First-principles data

| compound | symmetry | case | functional | remark | result |
|---|---|---|---|---|---|
| Cs2HfBr5I | I4mm, tetragonal | -2% biaxial strain in the (110) plane | HLE17 | doubtful | hole mass (harmonic mean over directions) 1.305 m_e |
| Ba2Bi2O5 | P21/c, monoclinic | at 4.5 GPa | SCAN | - | hole mass (harmonic mean over directions) 1.444 m_e |
| C3H6N10O3 | P1, triclinic | - | mBEEF | - | hole mass (harmonic mean over directions) 2.036 m_e |
| Ga5PAs2Sb2 | I-4m2 | - | r2SCAN meta-GGA | - | hole mass (harmonic mean over directions) 0.090 m_e; shear modulus (Hill average) 42.02 GPa; Young's modulus (Hill average) 103.8 GPa; elastic constant C11 128.5 GPa; elastic constant C12 20.58 GPa |